With r2SCAN, we obtain for an O vacancy with added 2 H near the interface of amorphous Al2O3 on amorphous SiO2 (0.5 Å into the amorphous SiO2 from interface 1) (remark: one site in one model; a metastable level in HSE06; includes a wider rearrangement of the stack; the same calculation in HSE06 missed its lab check) a thermodynamic transition level ε(-1/-2) relative to the valence band maximum of amorphous Al2O3 of 3.55 eV.
Calculations on As on Ga's site near the interface of Al2O3 on As-terminated GaAs(001) (5.2 Å into the GaAs from interface 2, the lower As-terminated (001) face of GaAs against Al2O3, at a site bonded to 4 As) with HSE06 (remark: one site in one model; this method missed its lab check) yield a thermodynamic transition level ε(+1/0) relative to the valence band maximum of amorphous Al2O3 of 4.31 eV and a trap depth below the conduction band of amorphous Al2O3, +1/0 transition of 1.13 eV.
With HSE06, we obtain for Ga replacing As near the interface between an Al2O3 overlayer and cation-terminated In0.5Ga0.5As(001) (cation-terminated In0.5Ga0.5As(001)/Al2O3, lower face, interface 2, 7.9 Å inside the In0.5Ga0.5As, 2 Ga + 2 In site coordination) (remark: one site in one model; one charge is only metastable; this method missed its lab check) a thermodynamic transition level ε(-1/-2) relative to the valence band maximum of amorphous Al2O3 of 2.64 eV and a trap depth below the conduction band of amorphous Al2O3, -1/-2 transition of 2.79 eV.
Calculations on interstitial Ag atom in the vicinity of the a-Al2O3/a-InGa3Zn2O8 interface (1.5 Å deep in a-InGa3Zn2O8 from interface 2, 4 O bonded in charge state +3, 3 O + 1 Zn bonded in charge state +1) with HSE06 (remark: one site in one model; the glass itself may hold the carrier; includes a wider rearrangement of the stack; the defect moves or rebonds away from this site; not converged with the cell's size) yield a thermodynamic transition level ε(+2/+1) relative to the valence band maximum of amorphous Al2O3 of 0.42 eV and a trap depth below the conduction band of amorphous Al2O3, +2/+1 transition of 5.02 eV.
Calculations on an O vacancy near the interface of amorphous Al2O3 on monolayer MoS2 (6.2 Å into the amorphous Al2O3 from interface 1, at a site bonded to 3 Al) with HSE06+D3(BJ) (remark: one site in one model; one charge is only metastable; a nearby site is lower; a lower state of another sort isn't counted; includes a wider rearrangement of the stack; not converged with the cell's size; a lower structure may be missing; this method missed its lab check) yield a thermodynamic transition level ε(+2/0) relative to the valence band maximum of amorphous Al2O3 of 3.74 eV and a trap depth below the conduction band of amorphous Al2O3, +2/0 transition of 1.69 eV.